Computed values

Q: What does r²SCAN0 give for Sn8Sr7BaF48 in Fm-3m?
A: The density is 3.22 g/cm³ and the energy relative to competing phases is 16 meV per atom.

Q: What does r2SCAN meta-GGA give for GaCa2PN4 in I-4?
A: The density is 3.97 g/cm³, the energy relative to competing phases is 86 meV per atom and the crystal binding energy relative to isolated atoms is 4.77 eV/atom.

Task: estimate the r²SCAN+rVV10 result for Sn2In2CuAgS8 in Imm2.
Answer: density 4.95 g/cm³, energy relative to competing phases 9 meV per atom and crystal binding energy relative to isolated atoms 3.74 eV/atom

Task: estimate the r²SCAN+rVV10 result for SnV2O6 in P-31m.
Answer: density 5.66 g/cm³, energy relative to competing phases 41 meV per atom and crystal binding energy relative to isolated atoms 5.78 eV/atom

Task: estimate the DFT-LDA result for Ca4PdCu3 in Pmm2.
Answer: density 4.39 g/cm³, energy relative to competing phases 18 meV per atom and density of states at the Fermi energy 0.43 per eV per atom

Q: What does r2SCAN meta-GGA give for CuNi2 in P-3m1?
A: The density is 9.29 g/cm³, the energy relative to competing phases is 37 meV per atom, the crystal binding energy relative to isolated atoms is 4.36 eV/atom and the density of states at the Fermi energy is 1.13 per eV per atom.

Q: What does r²SCAN+rVV10 give for MgTb32Po31 in Pm-3m?
A: The density is 9.60 g/cm³, the energy relative to competing phases is 66 meV per atom and the density of states at the Fermi energy is 0.56 per eV per atom.

Q: What does r2SCAN meta-GGA give for Al2Ca3Ge3O12 garnet?
A: The density is 4.36 g/cm³, the energy relative to competing phases is -53 meV per atom and the crystal binding energy relative to isolated atoms is 5.74 eV/atom.
Experimentally, it has a density of 4.37 g/cm³ (garnet, powder, buoyancy in n-octane).

Task: estimate the r2SCAN meta-GGA result for Nb2Ba4O9 in P-62m.
Answer: density 5.61 g/cm³ and crystal binding energy relative to isolated atoms 6.24 eV/atom

Task: estimate the r2SCAN meta-GGA result for Al5Sb3Te3 in Pmm2.
Answer: density 4.29 g/cm³, energy relative to competing phases 11 meV per atom and crystal binding energy relative to isolated atoms 3.34 eV/atom

Q: What does r2SCAN meta-GGA give for CrZr24W7N48 in Cm?
A: The density is 7.01 g/cm³, the energy relative to competing phases is 12 meV per atom and the crystal binding energy relative to isolated atoms is 6.72 eV/atom.

Q: What does r2SCAN meta-GGA give for Al3U2Si in R-3m?
A: The density is 8.61 g/cm³, the energy relative to competing phases is 12 meV per atom, the crystal binding energy relative to isolated atoms is 4.71 eV/atom and the density of states at the Fermi energy is 0.55 per eV per atom.

Task: estimate the HSE06 hybrid DFT result for Sc7HoLa8O24 in P-1 (spin polarization neglected).
Answer: density 6.08 g/cm³

Q: What does DFT (PBEsol) give for GaCr2C MAX phase?
A: The density is 7.17 g/cm³, the energy relative to competing phases is -17 meV per atom and the density of states at the Fermi energy is 0.74 per eV per atom.
When it is measured, the density is 6.81 g/cm³ (theoretical density from lattice parameters).

Task: estimate the r²SCAN+rVV10 result for Sc3Ni2Ir in P-3m1.
Answer: density 7.76 g/cm³, energy relative to competing phases 3 meV per atom, crystal binding energy relative to isolated atoms 5.70 eV/atom and density of states at the Fermi energy 0.57 per eV per atom

Task: estimate the r2SCAN meta-GGA result for Zn12Ru24Sc36C in Fmmm (spin polarization neglected).
Answer: density 6.47 g/cm³, crystal binding energy relative to isolated atoms 4.96 eV/atom and density of states at the Fermi energy 0.604 per eV per atom

Task: estimate the DFT (PBEsol) result for Cd4CaTe5 in P3m1.
Answer: density 5.24 g/cm³ and energy relative to competing phases 83 meV per atom

Task: estimate the r2SCAN meta-GGA result for TeO3 in R-3c.
Answer: density 6.32 g/cm³, energy relative to competing phases -52 meV per atom and crystal binding energy relative to isolated atoms 3.63 eV/atom
Experimentally, it has a density of 5.08 g/cm³ (288 to 298 K).

Task: estimate the r²SCAN+U result for CuCsF4 in I4/mcm.
Answer: density 3.85 g/cm³ and energy relative to competing phases 59 meV per atom

Task: estimate the r²SCAN+rVV10 result for SnIn2Se4 in Fddd.
Answer: density 5.64 g/cm³, energy relative to competing phases 43 meV per atom and crystal binding energy relative to isolated atoms 3.37 eV/atom

Task: estimate the r2SCAN meta-GGA result for AlAgGeSe4 in I-4.
Answer: density 4.88 g/cm³, energy relative to competing phases -1 meV per atom and crystal binding energy relative to isolated atoms 3.48 eV/atom

Task: estimate the r²SCAN+rVV10 result for emplectite CuBiS2.
Answer: density 6.48 g/cm³, energy relative to competing phases -4 meV per atom and crystal binding energy relative to isolated atoms 3.56 eV/atom
In the lab, it shows a density of 6.38 g/cm³ (emplectite).

Task: estimate the r²SCAN+rVV10 result for ThY3P4 in Cmmm.
Answer: density 5.54 g/cm³, energy relative to competing phases 2 meV per atom, crystal binding energy relative to isolated atoms 6.06 eV/atom and density of states at the Fermi energy 0.21 per eV per atom

Q: What does r2SCAN meta-GGA give for NbMg15Si16O48 in Cm?
A: The density is 4.08 g/cm³, the energy relative to competing phases is 286 meV per atom and the crystal binding energy relative to isolated atoms is 5.80 eV/atom.